Calculations on F-atom loss on electron ionization of gaseous CoF$_{2}$ (products: CoF⁺ + F + 2 e⁻) with B2GP-PLYP-D3(BJ)//ωB97X-D3(BJ) (remark: not checked against measurements) yield a thermochemical threshold at 0 K of 13.98 eV.
Calculations on the gas-phase dissociative electron attachment e⁻ + GeH2(tBu) → GeH2 + tBu⁻ with CCSD(T)//ωB97X-D3(BJ) (remark: not checked against measurements) yield a thermochemical threshold at 0 K of 1.88 eV.
Calculations on the gas-phase DEA reaction e⁻ + PS → P + S⁻ with r2SCAN-D4//ωB97X-D3(BJ) (remark: not checked against measurements) yield a thermochemical threshold at 0 K of 2.42 eV.
With PBE0-D3(BJ)//ωB97X-D3(BJ), we obtain for the gas-phase EI fragmentation of GeH$_{2}$(OH$_{2}$) giving [GeH$_{2}$]⁺ (a loose complex of fragments) + H$_{2}$O + 2e⁻ (remark: not checked against measurements) a thermochemical threshold at 0 K of 9.32 eV.
With B2GP-PLYP-D3(BJ)//ωB97X-D3(BJ), we obtain for the gas-phase dissociative ionization e⁻ + Mg(OAc) → Mg + OAc⁺ (rearranged) + 2 e⁻ (remark: not checked against measurements) a thermochemical threshold at 0 K of 11.26 eV.
Calculations on the gas-phase ion-pair formation e⁻ + C6H5I → C6H4I⁺ (SMILES Ic1[c]cccc1) + H⁻ + e⁻ (parent molecule: iodobenzene) with B2GP-PLYP-D3(BJ)//ωB97X-D3(BJ) (remark: not checked against measurements) yield a thermochemical threshold at 0 K of 12.53 eV.
Calculations on H⁻ production by DEA to gas-phase NiH$_{2}$ with NiH as the neutral fragment with r2SCAN-D4//ωB97X-D3(BJ) (remark: not checked against measurements; a ground state's spin is unsure) yield a thermochemical threshold at 0 K of 1.54 eV.
Calculations on the gas-phase ion-pair formation e⁻ + SeH(iPr) → Se(iPr)⁺ + H⁻ + e⁻ with B2GP-PLYP-D3(BJ)//ωB97X-D3(BJ) (remark: not checked against measurements) yield a thermochemical threshold at 0 K of 11.11 eV.
Calculations on the gas-phase dissociative ionization e⁻ + SnCl3Br → SnCl3 + Br⁺ + 2 e⁻ with B2GP-PLYP-D3(BJ)//ωB97X-D3(BJ) (remark: not checked against measurements) yield a thermochemical threshold at 0 K of 14.67 eV.
With r2SCAN-D4//ωB97X-D3(BJ), we obtain for the gas-phase dissociative electron attachment e⁻ + CoCl2(NH3) → CoCl(NH3) + Cl⁻ (remark: not checked against measurements) a thermochemical threshold at 0 K of 0.07 eV.
With CCSD(T)//ωB97X-D3(BJ), we obtain for the gas-phase dissociative electron attachment e⁻ + MeOCH2CH2OMe → CH3OCH2CH2O + CH3⁻ (parent molecule: 1,2-dimethoxyethane) (remark: not checked against measurements) a thermochemical threshold at 0 K of 3.46 eV.
With r2SCAN-D4//ωB97X-D3(BJ), we obtain for the gas-phase dissociative electron attachment e⁻ + Rh(acac)(cod) → Rh(cod)⁻ + acac (acac: acetylacetonato, cod: 1,5-cyclooctadiene) (remark: not checked against measurements; a ground state's spin is unsure) a thermochemical threshold at 0 K of 4.32 eV.
With CCSD(T)//ωB97X-D3(BJ), we obtain for the gas-phase dissociative ionization e⁻ + InMe(NMe2) → In(NMe2)⁺ + CH3 + 2 e⁻ (remark: not checked against measurements) a thermochemical threshold at 0 K of 7.70 eV.
With CCSD(T)//ωB97X-D3(BJ), we obtain for H⁻ production by DEA to gas-phase SiH$_{2}$(OSiH$_{3}$) with SiH(OSiH$_{3}$) as the neutral fragment (remark: not checked against measurements) a thermochemical threshold at 0 K of 1.69 eV.
Calculations on the gas-phase dissociative ionization e⁻ + MnF3 → MnF2⁺ + F + 2 e⁻ with B2GP-PLYP-D3(BJ)//ωB97X-D3(BJ) (remark: not checked against measurements) yield a thermochemical threshold at 0 K of 14.24 eV.
Calculations on Br⁻ production by DEA to gas-phase HfClBr$_{3}$ with HfClBr$_{2}$ as the neutral fragment with r2SCAN-D4//ωB97X-D3(BJ) (remark: not checked against measurements) yield a thermochemical threshold at 0 K of 1.24 eV.
With B2GP-PLYP-D3(BJ)//ωB97X-D3(BJ), we obtain for the gas-phase dissociative electron attachment e⁻ + Ru(allyl)(CO) → Ru(allyl)⁻ + CO (remark: not checked against measurements; a ground state's spin is unsure; lacks the spin-orbit correction) a thermochemical threshold at 0 K of 1.97 eV.
With r2SCAN-D4//ωB97X-D3(BJ), we obtain for the gas-phase dissociative ionization e⁻ + HfI(NMe2) → Hf(NMe2) + I⁺ + 2 e⁻ (remark: not checked against measurements; includes a large, rough spin-orbit shift) a thermochemical threshold at 0 K of 14.18 eV.
Calculations on the gas-phase dissociative electron attachment e⁻ + SiEtF2 → SiEtF + F⁻ with PBE0-D3(BJ)//ωB97X-D3(BJ) (remark: not checked against measurements) yield a thermochemical threshold at 0 K of 2.01 eV.
Calculations on the gas-phase dissociative ionization e⁻ + GeMe(vinyl) → GeMe⁺ + C2H3 + 2 e⁻ with PBE0-D3(BJ)//ωB97X-D3(BJ) (remark: not checked against measurements) yield a thermochemical threshold at 0 K of 10.14 eV.
With B2GP-PLYP-D3(BJ)//ωB97X-D3(BJ), we obtain for the gas-phase dissociative ionization e⁻ + Zr(MeCp)2 → Zr(MeCp)⁺ + MeCp + 2 e⁻ (remark: not checked against measurements) a thermochemical threshold at 0 K of 10.28 eV.
Calculations on H⁻ production by DEA to gas-phase PH$_{2}$(NH$_{2}$) with PH(NH$_{2}$) as the neutral fragment with ωB97M-V//ωB97X-D3(BJ) (remark: not checked against measurements; a structure keeps a stray imaginary mode) yield a thermochemical threshold at 0 K of 2.42 eV.
With CCSD(T)//ωB97X-D3(BJ), we obtain for the gas-phase dissociative electron attachment e⁻ + SnHMe2 → SnMe2⁻ + H (remark: not checked against measurements) a thermochemical threshold at 0 K of 1.16 eV.
Calculations on the gas-phase dissociative electron attachment e⁻ + GaH2Ph → GaH2 + Ph⁻ with B2GP-PLYP-D3(BJ)//ωB97X-D3(BJ) (remark: not checked against measurements) yield a thermochemical threshold at 0 K of 2.75 eV.